formula; method; remark; result
AlGaN₂(010) [wurtzite (10-10)] on LaYO₃(110); r²SCAN+rVV10; -; "ideal work of separation (W_sep) 2.18 J/m^2; shortest nearest-neighbour distance across the interface 1.83 Å; interface dipole Δ 2.43 eV"
R-3m Sb(01-15) on Pnma Nb2C(100); r²SCAN+rVV10; -; "ideal work of separation (W_sep) 2.38 J/m^2; shortest nearest-neighbour distance across the interface 2.26 Å; Φ(Sb) − Φ(Nb₂C) 0.682 eV"
Fm-3m PbSe(100) on C2/m Ga4GeO8(001), fit 3; r²SCAN+rVV10; -; "ideal work of separation (W_sep) 0.621 J/m^2; shortest nearest-neighbour distance across the interface 2.39 Å; interface dipole Δ -0.987 eV"
PbSe(100) on RbH(100); r²SCAN+rVV10; -; "ideal work of separation (W_sep) 0.473 J/m^2; shortest nearest-neighbour distance across the interface 2.94 Å; interface dipole Δ 2.17 eV"
Ti₂N(110) on NbSb₂(201̄); r²SCAN+rVV10; -; "ideal work of separation (W_sep) 3.26 J/m^2; shortest nearest-neighbour distance across the interface 2.60 Å; Φ(Ti₂N) − Φ(NbSb₂) -1.27 eV"
MoP₂(021) on MgAs₄(100); r²SCAN+rVV10; this method failed a lab check: work of separation; ideal work of separation (W_sep) 1.23 J/m^2
BaZrO₃(110) on CuGaTe₂(110); r²SCAN+rVV10; -; "ideal work of separation (W_sep) 1.09 J/m^2; shortest nearest-neighbour distance across the interface 1.88 Å; interface dipole Δ -1.48 eV"
Cs₂S₃(010) on Si(110), lattice match 3; r²SCAN+rVV10; -; "ideal work of separation (W_sep) 0.580 J/m^2; shortest nearest-neighbour distance across the interface 2.25 Å; interface dipole Δ -3.32 eV"